Calculated properties

According to MACE-MPA-0 (machine-learned potential), Fe3Co2Ni3B4 (Cm) has an average volume per atom of 9 Å³/atom. At the MACE-MPA-0 (machine-learned potential) level, intermetallic TiCuAu8 (C2/m, #12) shows an average volume per atom of 17 Å³/atom. At the MACE-MPA-0 (machine-learned potential) level, Zn3NiO4 (Cmmm) (remark: not the ground state) shows an average volume per atom of 10 Å³/atom. At the r²SCAN level, sodium lanthanum chloride (Na3LaCl6) (R-3, #148) shows an average volume per atom of 28 Å³/atom.